Crystal & Space group & Method & Calculated bandgap energy [eV] \\
\hline
NpSn2S4 & Cmmm & r2SCAN+rVV10 & 0.0 \\
Sr3PdBi3 & C2/m, #12 & HSE06 hybrid DFT & 0.0 \\
Cs3RbCd2Cl8 & P-3m1, #164 & HSE06 hybrid DFT & 5.5 \\
Sc3Ni8Ga4 & Fm-3m, #225 & r2SCAN meta-GGA & 0.0 \\